Simulation summary

Within HSE03, a (110) slab of GaNi2Zr (t ≈ 8 Å, outermost Ga atoms replaced with Ge) is found to have a calculated band gap of 0.00 eV.